DFT results

Formula & Symmetry & Case & Functional & Result & measured \\
\hline
Mo$_{3}$AsP$_{2}$ & #190 & - & GGA-PBEsol & DOS near E$_{F}$ (about ±0.4 eV) 0.416 states/eV per atom; Hill-averaged shear modulus G$_{H}$ 130.4 GPa; E$_{VRH}$ 327.9 GPa; ω$_{max}$(Γ) of the simulation cell 425.1 cm⁻¹; mixing enthalpy with respect to P$\bar{6}$m2 MoP and P$\bar{6}$m2 MoAs 19.78 meV atom⁻¹; VRH Poisson's ratio 0.257 & - \\
L10 MnPd & #123 & -2.25% uniaxial strain parallel to [110] & r2SCAN meta-GGA & DOS near E$_{F}$ (about ±0.4 eV) 0.444 states/eV per atom; ω$_{max}$(Γ) of the simulation cell 217.4 cm⁻¹; largest local magnetic moment (spin contribution) 4.261 μB; strain-induced change in total energy 3.988 meV atom⁻¹; σ$_{uniaxial}$ (tensile > 0) -3.767 GPa & unstrained MnPd (CuAuI type, P4/mmm): ordered moment 4.4 μB (for Mn, 298 K, neutron diffraction) \\
GeAs & I4mm & - & HSE06 hybrid DFT & DOS near E$_{F}$ (about ±0.4 eV) 0.251 states/eV per atom; ω$_{max}$(Γ) of the simulation cell 244.3 cm⁻¹ & - \\
HfNb$_{3}$Si$_{2}$C$_{6}$ & #156 & - & optB88-vdW & DOS near E$_{F}$ (about ±0.4 eV) 0.412 states/eV per atom & - \\